Calculations on the band of the rock of CH3 bonded to C (mixed with the C-C stretch of CH3 bonded to C; the 3rd highest in wavenumber of 5 such; 4 modes per cell) at the reacting site after the step O-SiMe3* + [AlMe2(OiPr)]2 → O-Al2Me3(OiPr)2* + SiMe4 (earlier: SiMe3(NMe2) binds at O-H and loses NMe2 as HNMe2) on α-cristobalite SiO2(101) with a single-silanol density of 4.9 nm⁻² (1.6 nm² cell) with r2SCAN+rVV10 (remark: not checked against measurements; the product may have lower forms) yield an IR band intensity per simulation cell (electric field along the surface normal) of 6.9 km/mol. Calculations on the band of the umbrella of CH3 bonded to O (3 modes per cell) at the reacting site after the step Si-H* + Hf(OMe)4 → Si-Hf(OMe)3* + MeOH on Si(100)-(2×1), with one H on each dimer atom (1.2 nm² cell) with rev-vdW-DF2 (remark: not checked against measurements; the product may have lower forms) yield an IR band intensity per simulation cell (electric field along the surface normal) of 2.1 km/mol.